First-principles data

* gaseous CHClI⁺, singlet, cation of: chloroiodomethyl radical: ωB97X-D3(BJ) zero point energy (ZPE) 0.450 eV
* gaseous SnCl4(NMe3)⁺, doublet, in loosely held pieces, cation of: tetrachloro(trimethylamine)tin: ωB97X-D3(BJ) zero point energy (ZPE) 3.419 eV
* gaseous BF3(PMe3), name: trifluoro(trimethylphosphine)boron: ωB97X-D3(BJ) zero point energy (ZPE) 3.471 eV
* gaseous PtS2⁻, doublet, anion of: platinum disulfide: ωB97X-D3(BJ) zero point energy (ZPE) 0.060 eV
* gaseous FeCp(CO), name: carbonyl(cyclopentadienyl)iron: ωB97X-D3(BJ) zero point energy (ZPE) 2.512 eV
* gaseous Hf(OiPr)⁺, singlet, cation of: isopropoxohafnium: ωB97X-D3(BJ) zero point energy (ZPE) 2.687 eV
* gaseous GaCl2(dmae), name: dichloro(2-dimethylaminoethoxo)gallium: ωB97X-D3(BJ) zero point energy (ZPE) 4.085 eV
* gaseous Se2, name: diselenium: ωB97X-D3(BJ) zero point energy (ZPE) 0.027 eV, ω_e 432 cm⁻¹